{"compound": "La8GeTe4S3", "space_group": "R-3m, No. 166", "system": "neutral Te vacancy (V_Te) (site 1 of 2), pure-element reservoirs, 32-atom supercell", "method": "PET-MAD-S 1.6 (machine-learned potential)", "ΔEf [eV]": 4.2}
{"compound": "ordered AlP0.125As0.875", "space_group": "R3, No. 146", "system": "neutral As-on-Al antisite (As_Al) (site 4 of 4), pure-element reservoirs, 64-atom supercell", "method": "r²SCAN", "ΔEf [eV]": 1.8}
{"compound": "ordered In0.5Ga0.5P", "space_group": "R3m, No. 160", "system": "neutral In-on-Ga antisite (In_Ga) (site 2 of 4), pure-element reservoirs, 48-atom supercell", "method": "r2SCAN+rVV10", "remark": "doubtful: it includes the strain energy of another functional's geometry", "ΔEf [eV]": 0.1}
{"compound": "Ba2AgZn3", "space_group": "Fmmm, No. 69", "system": "neutral native Zn interstitial (Zn_i), pure-element reservoirs, 24-atom supercell", "method": "WC", "remark": "doubtful: it includes the strain energy of another functional's geometry", "ΔEf [eV]": 1.2}